First-principles data

| Formula | Space group | System | Method | Remark | Result |
|---|---|---|---|---|---|
| tin mercury sulfide (SnHgS2) | R-3m | - | PBEsol | - | elastic stiffness coefficient c44 5.48 GPa; VRH Poisson's ratio 0.270 |
| CrMn2Ni | P4/mmm | W substituting for Cr, 1 in 8 | r2SCAN | doubtful | density of states N(E) averaged over approximately EF ± 0.4 eV 0.726 states/eV per atom; net magnetic moment of the simulation cell (spin only) 40.07 Bohr magnetons; highest spin magnetic moment among all atomic sites 3.303 Bohr magnetons |